DFT results

Q: What does ωB97M-V//ωB97X-D3(BJ) give for the gas-phase dissociation nBu⁺ (rearranged) → C2H5⁺ + C2H4 (parent molecule: butyl radical) (remark: not checked against measurements)?
A: The dissociation energy at 0 K is 1.99 eV.

Q: What does ωB97M-V//ωB97X-D3(BJ) give for the Pd(OH) + O⁺ dissociation channel of isolated PdO(OH)⁺ (remark: not checked against measurements; spin-contaminated)?
A: The dissociation energy at 0 K is 6.32 eV.

Q: What does ωB97M-V//ωB97X-D3(BJ) give for gas-phase fragmentation of the SOI2⁻ anion to I⁻ and neutral SOI (remark: not checked against measurements)?
A: The dissociation energy at 0 K is 0.82 eV.

Task: estimate the ωB97M-V//ωB97X-D3(BJ) result for the gas-phase dissociation WPhCl5⁻ → WCl5 + Ph⁻ (remark: not checked against measurements; far from the other functionals).
Answer: dissociation energy at 0 K 4.37 eV

Q: What does ωB97M-V//ωB97X-D3(BJ) give for removal of one neutral SiCl3 fragment from the free Si(SiCl3)Cl2⁻ ion to leave SiCl2⁻ (remark: not checked against measurements)?
A: The dissociation energy at 0 K is 3.56 eV.

Task: estimate the ωB97M-V//ωB97X-D3(BJ) result for MoF2(NH2)⁻ formation by gas-phase elimination of atomic F from MoF3(NH2)⁻ (remark: not checked against measurements; a ground state's spin is unsure).
Answer: dissociation energy at 0 K 5.41 eV

Q: What does ωB97M-V//ωB97X-D3(BJ) give for BH2(OH2)⁻(g, loosely bound complex) → BH2⁻(g) + H2O(g) (remark: not checked against measurements; a ground state's spin is unsure)?
A: The dissociation energy at 0 K is 3.87 eV.

Task: estimate the ωB97M-V//ωB97X-D3(BJ) result for the gas-phase Br-loss channel [SnFBr2]⁺ → [SnFBr]⁺ + Br (remark: not checked against measurements).
Answer: dissociation energy at 0 K 2.62 eV

Task: estimate the ωB97M-V//ωB97X-D3(BJ) result for the gas-phase dissociation Sb(vinyl)Cl2⁻ → SbCl2 + C2H3⁻ (remark: not checked against measurements).
Answer: dissociation energy at 0 K 3.86 eV

Task: estimate the ωB97M-V//ωB97X-D3(BJ) result for the gas-phase dissociation SiF3(O2CH)⁺ → SiF2(O2CH)⁺ + F (remark: not checked against measurements).
Answer: dissociation energy at 0 K 2.66 eV

Q: What does ωB97M-V//ωB97X-D3(BJ) give for rearranged CCl2I2⁺ → CClI2 + Cl⁺ (gas phase) (remark: not checked against measurements)?
A: The dissociation energy at 0 K is 6.63 eV.

Task: estimate the ωB97M-V//ωB97X-D3(BJ) result for the gas-phase dissociation InH3(SMe2)⁻ (in loosely held pieces) → InH3⁻ + Me2S (remark: not checked against measurements).
Answer: dissociation energy at 0 K 0.40 eV